[PET-OMAD-S (machine-learned potential)] cadmium tin antimonide CdSnSb2 (space group R3m, #160): volume = 34.3 Å³/atom
[PBE+D3(BJ)] WSSe (space group P-3m1): volume = 18.9 Å³/atom
[PBE+U] rubidium sodium manganese fluoride RbNa2Mn2F7 (space group I4/mmm, #139): volume = 15.5 Å³/atom
[GGA-PBE] intermetallic TiCoIrAl (space group P4mm, #99): volume = 13.5 Å³/atom
[PET-OMAD-S (machine-learned potential)] zirconium tantalum niobium nitride Zr3Ta2Nb2N7 (space group R3m, #160): volume = 11.0 Å³/atom
[LDA] intermetallic W3Mo3Co7 (space group R3m, #160): volume = 12.0 Å³/atom
[GGA-PBE] CoPtGeSi (space group P21, #4): volume = 13.8 Å³/atom
[LDA] SnCdSSe (space group Pmm2): volume = 29.3 Å³/atom
[GGA-PBE] ordered Mg0.5Zn0.5O (space group P3m1, #156), [0001] axis strained uniaxially by -3%: volume = 12.1 Å³/atom
[r²SCAN] Cd2SO (space group P4/mmm, #123), biaxial ε_∥ = -1%, (110) plane: volume = 16.6 Å³/atom
[GGA-PBEsol] chromium aluminum nitride Cr4AlN3 (space group P63/mmc, #194): volume = 9.7 Å³/atom
[MACE-MPA-0 (machine-learned potential)] intermetallic Pt2CuAl (space group P4/mmm, #123), [001] axis strained uniaxially by +3.6%: volume = 14.2 Å³/atom